Calculated properties

Crystal; Space group; System; Method; Remark; Result
SiH3I(ads) on CoSi2(110) with Co/Si termination; -; -; r2SCAN+rVV10//rev-vdW-DF2; the same calculation in rev-vdW-DF2 missed its lab check; "adsorption energy (negative if bound) -1.72 eV; formation energy (against SiH4(g), HI(g) and H2(g)) -2.41 eV"
atomic Br (one atom) on free-standing graphene with a single-ring hexavacancy lined by 6 O atoms in place of its rim carbons; -; -; rev-vdW-DF2 on r2SCAN+rVV10 geometries; barely checked against measurements; energy relative to an adatom on the pristine sheet (at its deepest site) -0.14 eV
NbAl3 (niobium trialuminide); No. 139; D022 structure, under a constant hydrostatic tension of 2 GPa; PBEsol; -; "lattice constant a 3.844 Å; lattice constant c 8.618 Å"
Ge(100)-p(2×2) (clean, buckled dimers); -; band of the Mo-O stretch of O bonded to Mo (one mode per cell) at the reacting site before the step MoO2Cl* → MoO2* + Cl* (earlier: MoO2Cl2 dissociates at its bond to Cl), lateral cell size 1.3 nm²; PBEsol; not checked against measurements; infrared intensity (per cell, field normal to the surface) 0.7 km/mol
protonolysis reaction TaH2F3(g) + H2(g) → TaH3F2(g) + HF(g); -; -; transition-state theory with Eckart tunneling on PBE0-D3(BJ)//ωB97X-D3(BJ); the same calculation in ωB97M-V missed its lab check on rates; "log10 of the rate constant in cm³ molecule⁻¹ s⁻¹ (100 °C, high-pressure limit) -30.4; log10 of the rate constant in cm³ molecule⁻¹ s⁻¹ (200 °C, high-pressure limit) -26.5; log10 of the rate constant in cm³ molecule⁻¹ s⁻¹ (300 °C, high-pressure limit) -23.9; log10 of the rate constant in cm³ molecule⁻¹ s⁻¹ (400 °C, high-pressure limit) -22.1"
hydroxylated MgO(111) surface with 13.1 bridging OH groups per nm²; -; "surface Mg atom (bonded to 5 O; 1.1 Å below the adsorbate-free surface's top heavy atom) beside intact adsorbed SiH2Cl2, adsorbate coverage of 1.09 per nm²"; r2SCAN+rVV10; "at best metastable, as a reacted form is lower; a bond of the surface opens"; "shortest bond length Mg-O 1.96 Å; longest bond length Mg-O 2.07 Å"
In-Ga-O in the amorphous phase (In:Ga at. ratio 1:5); -; "O atom (bonded to 2 In and 1 Ga; 3.05 Å from the defect) at an O vacancy holding one H (charge -1; as H on metal; the missing O was bonded to 1 In and 2 Ga; nearest metals Ga at 1.7 Å, In at 1.8 Å, Ga at 2.2 Å, Ga at 3.2 Å and Ga at 3.3 Å)"; HSE06 on r2SCAN geometries; "such values missed their lab check; a learned potential made the glass; metals trap two of the electrons, and in HSE06 such forms are almost never as stable as charge +1"; quadrupole coupling C_Q of ¹⁷O 4.92 MHz
MoS2 (molybdenum disulphide); -; struck S lattice atom, 2H phase, CN = 3 (Mo), 150-atom supercell, T = 0 K, r2SCAN+rVV10 lattice parameters, v₀ ∥ [0.7 0.3 -1 0.48], 31° from a bond axis, miss distance 0.8 Å to the S atom 4.4 Å ahead; r2SCAN molecular dynamics; -; "greatest kinetic energy of any other atom (after a recoil of 6.91 eV) 1.9 eV; greatest kinetic energy of any other atom (after a recoil of 11.9 eV) 3.3 eV; greatest kinetic energy of any other atom (after a recoil of 20.6 eV) 5.3 eV; greatest kinetic energy of any other atom (after a recoil of 24.8 eV) 6.3 eV; greatest kinetic energy of any other atom (after a recoil of 29.7 eV) 7.2 eV; greatest kinetic energy of any other atom (after a recoil of 35.7 eV) 8.1 eV"
InGaZnO4; P2/m; Ga on Zn's site next to a vacancy of Zn, with its cations ordered, net spin 1 μB at charge 0 and 0 μB at charge -1; HSE06 + one-dimensional multiphonon theory; "one charge is never the lowest (negative U); the carrier changes its orbital on the way; from an extrapolated curve; near or past the s-wave limit, so it only shows fast capture; such values missed their lab check badly, and real capture can be far faster"; "direct multiphonon capture cross-section at 300 K (hole capture at charge -1) 1e-13 cm²; direct multiphonon capture cross-section at 150 K (hole capture at charge -1) 2.3e-13 cm²; direct multiphonon capture cross-section at 450 K (hole capture at charge -1) 5.8e-14 cm²; direct multiphonon capture coefficient at 300 K (hole capture at charge -1) 8.1e-07 cm³/s; activation energy of the capture cross-section near 300 K (hole capture at charge -1) -0.03 eV"
amorphous InGaZnO_x (In/Ga/Zn molar ratio 2/3/1); -; "In atom (bonded to 6 O; 2.51 Å from the defect) at an O vacancy (charge 0; the missing O was bonded to 3 In; nearest metals In at 1.8 Å, In at 2.0 Å, In at 2.5 Å, Zn at 3.4 Å and Ga at 3.5 Å)"; r2SCAN; "not checked against measurements; a learned potential made the glass; with the core hole its sign may differ"; "initial-state In 1s binding-energy shift (relative to its element's mean in the defect-free film) 0.55 eV; initial-state In 1s binding-energy shift (relative to the same atom without the defect) 0.52 eV"
c-indium(III) oxide; -; nearest-neighbor Mg_In–Si_In pair, charge +1, spin 1/2, on the In site with 6 O at a mean 2.18 Å and the In site with 6 O at a mean 2.19 Å, about C1 symmetry, nucleus: Si with 4 O at 1.66 to 1.70 Å, part of the defect, 2.81 Å from the atom with the most spin; HSE06; a lower, rearranged state exists; "net spin on the atom (in its Voronoi cell) -0.005 electrons; net p spin on the atom (in its PAW sphere) -0.002 electrons; net d spin on the atom (in its PAW sphere) -0.001 electrons"
bare Ir(111); -; "band of the skeletal bend at C bonded to three C and Ru (the higher in wavenumber of 2 such; 2 modes per cell) at the reacting site after the step Ru(EtCp)2 → C14H17Ru* + H* (Ru(EtCp)2 dissociates at a C-H bond of an ethyl's CH3), 1.0 nm² cell"; PBEsol; "such values missed their lab check in r2SCAN+rVV10; the product may have lower forms"; harmonic wavenumber (intensity-weighted mean) 655 cm-1
(110) slab in vacuum with 10 cation layers cleaved from bulk rock-salt ZnO (space group Fm-3m); -; 2×2 slab model with a 51 Å² cross section, 3 H2O added to each of its two faces; r2SCAN+rVV10; "not checked against measurements; sensitive to the arrangement of H; the k-mesh can miss a band edge"; "ionisation energy (mean of both faces) 4.55 eV; electron affinity (mean of both faces) 2.72 eV; theoretical band gap (counting any surface states) 1.83 eV"
substitutionally N-doped HfS2 (P-3m1, 2.08% of S sites, 6.2×10²⁰ cm⁻³); -; layered bulk, neutral dopants in a periodic supercell, undoped r2SCAN+rVV10 lattice parameters, without SOC; HSE06 on r2SCAN+rVV10 geometries; this method missed its lab check; theoretical change in the band gap on doping (between the host-like band edges) 0.086 eV
Rh (rhodium metal); No. 225; randomly distributed substitutional Ag on Rh sites, defect-to-lattice-site ratio 2.9:100, frozen ions, orientationally averaged; r2SCAN + Kubo-Greenwood on PBEsol geometries; -; "residual resistivity 6.7 μΩ cm; residual resistivity per defect concentration 2.3 μΩ cm per % of sites"
gas-phase GeH3[N(Si(CH3)3)2] → GeH3 + N(Si(CH3)3)2; -; hmds: bis(trimethylsilyl)amido; PBE0-D3(BJ)//ωB97X-D3(BJ); not checked against measurements; bond dissociation energy at 0 K 3.66 eV